Calculated properties

Calculations on GaCoSc (P-62m) with r2SCAN yield a calculated density of 6.11 g/cm3, a formation energy with respect to competing phases of 65 meV atom⁻¹, a cohesive energy (E_coh) of 4.32 eV/atom and a DOS(E_F) of 0.52 per eV per atom.

Calculations on Nd2Pd2Pb (P4/mbm) with r2SCAN yield a mean atomic volume of 24.1 Å3/atom.

Calculations on the (1 1 0) face of Mn4LuC4 (I4/m) with r2SCAN yield a surface energy σ of 2.16 J/m².

With r2SCAN, we obtain for Pd4Co12N3 (P4/mmm) a total magnetic moment per atom of 1.21 μB/atom.